DFT results

GGA-PBEsol predicts that LaIr2Ga2 (P4/nmm) has an elastic constant C33 of 210.7 GPa, an elastic constant C44 of 37.55 GPa, a polycrystalline Poisson's ratio ν (Hill average) of 0.373, a longitudinal sound speed in the polycrystalline material of 4.130 km s⁻¹, a transverse wave speed c_T in a polycrystalline solid of 1.860 km s⁻¹ and a Debye temperature (elastic) of 235.9 K.
r²SCAN predicts that Zr4AgC2Bi (P-6m2) has a mean atomic volume of 18.1 Å³/atom.
HSE predicts that Ru2Ni3Ag3 (Pmm2) has a DOS within ~0.2 eV of E_F of 0.228 states/eV per atom, a spin polarisation in the vicinity of the Fermi level of -4.72 % and a highest spin magnetic moment among all atomic sites of 2.055 μB.
r²SCAN predicts that CuHfF6 (R-3) (remark: doubtful) has a ΔH_f of -3.21 eV/atom.
r²SCAN gives RbFeAlF6 (Imma) a highest spin magnetic moment among all atomic sites of 3.710 μB.
GGA-PBEsol gives Ir3Fe3Pd (Cmcm) (at 6 GPa) a mean atomic volume of 12.7 Å³/atom.
GGA-PBEsol predicts that La2HfO2 (I4/mmm) has a mean atomic volume of 23.9 Å³/atom.
mBEEF predicts that Sr3PtIn3Sn2 (P-62m) (-0.5% [0001] uniaxial strain) has a calculated electronic band gap of 0.00 eV.
r2SCAN+D3(BJ) predicts that V2Pt3S4Se6 (P3m1) (under biaxial strain of +0.75% in the (0001) plane) has a DOS within ~0.4 eV of E_F of 0.424 states/eV per atom, a spin polarisation in the vicinity of the Fermi level of 69.08 %, a highest spin magnetic moment among all atomic sites of 1.522 μB, a strain energy per atom of 0.942 meV atom⁻¹ and an average in-plane stress (σ_xx + σ_yy)/2 (tensile > 0) of 0.923 GPa.
DFT-LDA gives Ir3CuAl4 (P2/m) (remark: doubtful: it includes the strain energy of another functional's geometry) a ΔH_f of -0.66 eV/atom.
r2SCAN+D3(BJ) predicts that α-CF4 (C2/c) (pressure: 1.5 GPa) (remark: doubtful: two programs disagree under rVV10) has a hole eff. mass (directional harmonic avg.) of 6.698 m_e.
r2SCAN+rVV10 predicts that SnIn2Se4 (R-3m) (R-3m ordering, 20% unlike pairs) has a ΔH_f of -0.58 eV/atom.
GGA-PBEsol predicts that Fr2NiH4 (I4/mmm) (on the lattice of Fr2PtH4) (remark: doubtful) has a hole eff. mass (directional harmonic avg.) of 6.798 m_e.
sX-LDA predicts that Sn6SSe4Te (P3m1) has a calculated direct gap E_g,dir of 0.270 eV.
r²SCAN gives Ti3SiO (Cmcm) an a-axis length of 3.145 angstrom, a b-axis lattice constant of 10.37 angstrom, a c lattice constant of 7.949 angstrom, a ρ_calc of 4.811 g/cm^3 and a mean distance to the closest neighbouring atom of 2.194 angstrom.
PET-MAD-S 1.6 (machine-learned potential) predicts that Nb3FeCu (Fmmm) (under biaxial strain of -0.75% in the (001) plane) has a strain energy per atom of 1.236 meV atom⁻¹ and an average in-plane stress (σ_xx + σ_yy)/2 (tensile > 0) of -1.607 GPa.
r²SCAN gives CoPtNi2Si5 (Imm2) (+4.5% biaxial strain in the (001) plane) (remark: doubtful) a strain energy per atom of 27.52 meV atom⁻¹.
rev-vdW-DF2 predicts that HoSBr (Pmmn) (at the lattice parameters of HoSI) has a magnetic moment per atom of 1.33 μ_B/atom.
GFN1-xTB (tight binding) predicts that anatase TiO2 (strained +1.12% in shear between [001] and [100]) has a strain energy per atom of 0.148 meV atom⁻¹ and a stress in shear of 0.451 GPa.
BEEF-vdW gives Nb2GaC MAX phase (-0.5% [0001] uniaxial strain) a mean atomic volume of 14.6 Å³/atom.
GGA-PBEsol predicts that MnFe2Pt2Co5 (P4mm) has a magnetic moment per atom of 1.69 μ_B/atom.
MS-PBEl predicts that MnGe2 (I4/mcm) has a calculated electronic band gap of 0.00 eV.
GGA-PBEsol gives Hf2V3Co (R-3m) (pressure: 5 GPa) a DOS within ~0.2 eV of E_F of 0.841 states/eV per atom.
r²SCAN gives Cu2MnGeS4 (I-42m) a mean atomic volume of 19.0 Å³/atom.